Calculated properties

With HSE06, we obtain for MgCdTe2 in P-4m2 a calculated direct band gap of 2.29 eV, a calculated electronic band gap E<sub>g</sub> with SOC included of 2.00 eV, a volumetric mass density of 4.70 g/cm3 and an energy above the convex hull of competing phases of 3 meV per atom. Calculations on Sr<sub>2</sub>PoTe in P4/nmm, No. 129 with HSE06 yield a calculated direct band gap of 2.31 eV. Calculations on RbAsH2 in Pmmn with HSE06 yield a calculated direct band gap of 2.49 eV. With HSE06, we obtain for CsLiUF8 in I-4 a calculated direct band gap of 4.56 eV.